Computed values

compound, system, method, remark, result
alpha-cristobalite SiO₂ (101) surface carrying 4.9 × 10¹⁴ single silanols/cm², "band of the O-H stretch of weakly hydrogen-bonded OH bonded to Si (one mode per cell) at the reacting site before the step Al-O-H* + Hf(NMe2)4 → Al-O-Hf(NMe2)3* + HNMe2 (earlier: AlMe3 monomer binds at O-H and loses Me as CH4, then H2O replaces the grafted group's Me with OH, releasing CH4 (twice)), 1.6 nm² cell", PBEsol, -, mean length of the stretching bonds 0.975 Å
β-Si3N4(0001) with 6.0 NH2 and 6.0 NH per nm², "band of the Si-N stretch of NH2 bonded to Hf and Si (one mode per cell) at the reacting site after the step N-H* + Hf(NMe2)4 → N-Hf(NMe2)3* + HNMe2, 1.5 nm² cell", r²SCAN+rVV10, the product may have lower forms, mean length of the stretching bonds 1.760 Å; Cartesian force constant between the bond's two atoms (along the bond) 16.8 eV/Å²